Simulation summary

crystal  space group  system  method  density of states within about 0.4 eV of the Fermi level [states/eV per atom]
Ta3Hf4TiSi8  Pmm2  -  DFT-PBEsol  0.526
rock-salt ZrN  Fm-3m  B substituting for N, 25% B  DFT-r2SCAN  0.286
iridium platinum silicide IrPtSi2  P21/m  substitutional As impurity at the Si site (6-fold site), 1/16 substitution  DFT-PBEsol  0.174
titanium tantalum silicide TiTaSi4  P21/m  -  DFT-PBE  0.425